Simulation summary

Within r2SCAN+U+rVV10, RbTl2VCl6 (R-3) is found to have an energy above hull of 37 meV/atom, a density of 4.30 g/cm³ and a formation energy with spin-orbit coupling of -1.480 eV/atom.
Within r2SCAN, La2Pd4AuSi3 (P-4m2) is found to have a states at Fermi level with spin-orbit coupling of 0.55 per eV per atom.
Within r2SCAN+U+rVV10, Rb2CrCl5 (P4/mmm) is found to have a formation energy of -1.86 eV per atom.
Hf3CS3 (P21/m) was studied in r2SCAN, where its mean Bader basin volume (Hf) equals 12.2 Å³, its mean Bader basin volume (C) equals 15.0 Å³ and its mean Bader basin volume (S) equals 24.0 Å³.
Within r2SCAN, MoCr (Imma) is found to have a colour CIELAB (L*) of 83, a colour CIELAB (a*) of 1, a colour CIELAB (b*) of 3 and a colour CIELAB (C*) of 3.
Within r2SCAN, Hf2CrAl (P4/mmm) is found to have an electrons per atom (filled shells, Hf 5d) of 3.1, a band centre from the Fermi level (filled shells, Hf 5d) of -2.04 eV, an electrons per atom (filled shells, Cr 3d) of 5.2, a band centre from the Fermi level (filled shells, Cr 3d) of -1.36 eV, an electrons per atom (filled shells, Al 3p) of 2.4 and a band centre from the Fermi level (filled shells, Al 3p) of -2.77 eV.
TiPtSi (Pnma) was studied in r2SCAN, where its reflectance (450 nm) equals 50 %, its reflectance (550 nm) equals 50 %, its reflectance (633 nm) equals 52 % and its reflectance (650 nm) equals 53 %.
Within r2SCAN, Ba3Ag3Al8 (Immm) is found to have an interband ε2 (3 eV) of 13 and an interband ε2 (5 eV) of 5.0.
Within r2SCAN, YSc2Se3 (Immm) is found to have a shear modulus of 41.2 GPa, a Young's modulus of 107 GPa, a Poisson ratio of 0.29, a density of 5.33 g/cm³, a hydrostatic bulk modulus of 85.5 GPa and a universal anisotropy index of 2.1.
Within r2SCAN+U, VP2O6 (C2/c) is found to have a Neel temperature of 27 K, a mean field temperature of 268 K, a Curie Weiss temperature of -267 K, a magnon bandwidth of 46 meV, a fastest magnon speed of 17 km/s and a slowest magnon speed of 2.3 km/s.
Ag5Cr2Cl12 (C2/m) was studied in r2SCAN+U, where its spin polarisation of current equals 1 %.
Within r2SCAN shifted to the HSE06 gap, Na2TcCl2F4 (C2/m) is found to have a refractive index at 589 nm (along b) of 1.58, a refractive index at 589 nm (at 23° from c) of 1.61 and a refractive index at 589 nm (at 65° from a) of 1.88.